Simulation summary

LC-ωPBE run on AlIn₂AsSb₂ (P3m1), +2% equibiaxial strain in (0001) finished: computed band gap = 4.51 eV
PET-OMAD-S (machine-learned potential) run on barium palladium antimonide BaPd₂Sb (R-3m) finished: volume = 25.0 Å³/atom
r²SCAN run on CsSrInBr6 (P312), on the lattice of CsSrInCl6 (remark: without LO-TO splitting) finished: highest zone-center phonon = 203 cm-1
HSE run on strontium magnesium platinum germanide SrMgPtGe₂ (I-4m2), (001)-plane biaxial strain: +2.25%, cell clamped out of plane finished: computed band gap = 0.00 eV
PET-OMat-S+D3(BJ) (machine-learned potential) run on ordered Cs₀.₅K₀.₅MgSb₀.₅As₀.₅ (Imm2) finished: formation energy = -0.61 eV/atom
SCAN run on NbRu₂ intermetallic (Fd-3m) finished: density of states within about 0.2 eV of the Fermi level = 1.121 states/eV per atom
GFN1-xTB (tight binding) run on Ga₃BP₄ (P-4m2) (remark: without LO-TO splitting) finished: highest zone-center phonon = 574 cm-1
DD-r²SCANH run on Y₂H₂SeS₃ (Pm), under uniaxial strain of +1.5% in the [010] direction, other dimensions fixed finished: computed band gap = 3.70 eV
GGA-PBEsol run on Y4InAl (P-6m2) (remark: without LO-TO splitting) finished: highest zone-center phonon = 235 cm-1
GGA-PBEsol run on LaSc₂Cu intermetallic (P4mm) finished: formation energy = -0.02 eV/atom
HSE run on RuSn₂ intermetallic (I4/mcm), -1.6% equibiaxial strain in (100) finished: density of states within about 0.2 eV of the Fermi level = 0.459 states/eV per atom, energy relative to the unstrained cell = 8.611 meV/atom, mean in-plane stress, positive in tension = -4.496 GPa
PET-OMAD-S (machine-learned potential) run on Pb₃SSe₂ (P-3m1) finished: shear modulus (Hill average) = 23.25 GPa, Young's modulus (Hill average) = 60.23 GPa, elastic constant C11 = 79.10 GPa, elastic constant C12 = 26.37 GPa, elastic constant C13 = 41.62 GPa, elastic constant C33 = 64.13 GPa
r²SCAN run on Cr₂Ni₅Pt intermetallic (I4/mmm) finished: density of states within about 0.4 eV of the Fermi level = 1.077 states/eV per atom, highest zone-centre vibration of the computed cell = 307.4 cm⁻¹, largest spin moment on one atom = 2.866 μB
r²SCAN run on LuCsSeTe (R3m) finished: volume = 34.6 Å³/atom
PET-OMAD-S (machine-learned potential) run on lanthanum iridium gallium nitride LaIrGaN (P4/nmm) finished: volume = 17.2 Å³/atom
SOGGA run on ordered AgGaSe₁.₅Te₀.₅ (C2) finished: volume = 25.3 Å³/atom